When the Mn–Zr pair (neutral atoms, isolated) (lowest-lying state found, measured from the free-atom dissociation limit) is calculated with scalar-relativistic PBE0 (remark: not checked against measurements), the interatomic potential energy U(r) at r = 2 Å is -0.879 eV.